Calculations on a neutral vacant Cd site (Va<sub>Cd</sub>) (site 1 of 4) in monoclinic MgCd<sub>2</sub>Te<sub>3</sub> (magnesium cadmium telluride) (Cm, #8) (36-atom cell) with DFT (PBEsol) (remark: doubtful) yield a M<sub>tot</sub> per cell of 0.228 Bohr magnetons and a largest atomic spin magnetic moment of 0.031 Bohr magnetons.
With hybrid DFT (HSE06), we obtain for a (101) slab of tetragonal CrCo<sub>5</sub>Ga<sub>4</sub> intermetallic (P4/mmm, #123) (8.3 Å film) (remark: doubtful) an E<sub>vac</sub> − E<sub>F</sub> of 4.2 eV.
Calculations on monoclinic SnGe<sub>3</sub>S<sub>2</sub>TeSe (Cm, #8) with PET-OMat-S (machine-learned potential) yield a ΔE<sub>f</sub> of -0.2 eV/atom.
With WC, we obtain for a (001) film of ZrTiSi (about 7 Å thick (on the ordered crystal's own axes), with Nb for the outermost Zr) a mean density of states in a window of roughly ±0.2 eV centred on E<sub>F</sub> of 0.947 states/eV per atom.
Calculations on a neutral antimony-on-silver antisite (SbAg) in RbK3Ag2Sb2 (Pm) (relative to the pure elements, supercell of 32 atoms) with DFT (LDA) (remark: doubtful: it includes the strain energy of another functional's geometry) yield a ΔE<sub>f</sub> of 0.4 eV.
Calculations on tetragonal PdLaGeN(100) surface (P4/nmm, #129) (7.9 Å film) with r2SCAN+SOC yield an E<sub>vac</sub> − E<sub>F</sub> of 2.8 eV.
With DFT (PBEsol), we obtain for a (101) slab of tetragonal Cu<sub>2</sub>ZnI<sub>4</sub> (copper zinc iodide) (I-42m, #121) (5.3 Å film) a surface formation energy of 0.1 J m-2.
Calculations on As substituting for Si in YSi2 (P6/mmm) (6.25% As) with LAK yield a mean density of states in a window of roughly ±0.4 eV centred on E<sub>F</sub> of 0.474 states/eV per atom.
Calculations on a neutral vacant Ge site (Va<sub>Ge</sub>) (9-fold site) in tetragonal Ca<sub>5</sub>Ge<sub>3</sub>H (I4/mcm, #140) (36-atom cell, from the pure elements) with DFT (PBEsol) (remark: doubtful: it relaxed to a cell whose proportions differ from the given one's by over 8%) yield a ΔE<sub>f</sub> of 1.3 eV.
With hybrid DFT (HSE06), we obtain for Ta2Pt2SiGe (Pmn21) a mean density of states in a window of roughly ±0.4 eV centred on E<sub>F</sub> of 0.404 states/eV per atom and an alloy formation enthalpy from the Pnma parent compounds TaPtSi and TaPtGe of 2.815 meV/atom.
With evGW@r2SCAN, we obtain for a neutral Cu interstitial (Cu<sub>i</sub>) in tetragonal BeCu<sub>2</sub>Cl<sub>4</sub> (beryllium copper chloride) (I-42m, #121) (35-atom cell) a calculated HOMO-LUMO energy gap ΔE<sub>HL</sub> of 2.147 eV.
With DFT (r2SCAN), we obtain for a (101) slab of tetragonal CuAl<sub>5</sub> intermetallic (P4/mmm, #123) (13.6 Å film) a calculated band-gap energy of 0.0 eV.
Calculations on the (001) surface of IrNi (I41/amd) (7.5 Å film) with DFT (LDA) (remark: doubtful: it includes the strain energy of another functional's geometry) yield a surface formation energy of 3.9 J m-2.
With OFR2, we obtain for Hf2Al (I4/mcm) a mean density of states in a window of roughly ±0.2 eV centred on E<sub>F</sub> of 1.022 states/eV per atom.
In experiments on TlMnCl3 (phase not stated), the ordered moment is 4.7 μB (for Mn, 4.2 K, neutron diffraction). Calculations on cubic thallium manganese chloride with hybrid DFT (HSE06) yield a calculated largest gap near E<sub>F</sub> of 5.027 eV, a calculated HOMO-LUMO energy gap ΔE<sub>HL</sub> of 5.027 eV and a largest atomic spin magnetic moment of 4.581 Bohr magnetons.
With DFT (PBEsol), we obtain for monoclinic CsRb<sub>3</sub>Cu<sub>2</sub>As<sub>2</sub> (cesium rubidium copper arsenide) (Pm, #6) a calculated largest gap near E<sub>F</sub> of 0.894 eV and a calculated HOMO-LUMO energy gap ΔE<sub>HL</sub> of 0.894 eV.